Calculated properties

TlCs4I4Cl (space group I4, tetragonal)
functional: PET-OMat-S (machine-learned potential)
elastic constant C44: 1.93 GPa
highest zone-centre vibration of the computed cell: 100.8 cm⁻¹
energy of mixing from Cs4TlCl5 and Cs4TlI5 in the I4 structure: 2.032 meV/atom
Poisson's ratio (Hill average): 0.305
longitudinal speed of sound in a polycrystal: 1.898 km/s
transverse speed of sound in a polycrystal: 1.005 km/s

ZnMgSi2As4 (space group Pc, monoclinic)
functional: M06-SX
calculated smallest direct gap: 2.002 eV